First-principles data

Calculations on an orthorhombic MoTa2Si6(001) slab [C222, No. 21] (6.5 Å thick) with DFT-PBEsol yield a DOS near EF (about ±0.2 eV) of 0.829 states/eV per atom.
With DFT-PBE, we obtain for a (0001) film of MgCd3 (about 10 Å thick, with Sc for the outermost Mg) (remark: doubtful) a DOS near EF (about ±0.2 eV) of 0.656 states/eV per atom.
With DFT-PBE, we obtain for the (010) surface of NbWB2 [Amm2] (6.4 Å film) a DOS near EF (about ±0.2 eV) of 0.479 states/eV per atom.
With DFT-PBE, we obtain for a cubic molybdenum(110) slab [Im-3m, No. 229] (4.4 Å thick) a DOS near EF (about ±0.2 eV) of 1.074 states/eV per atom.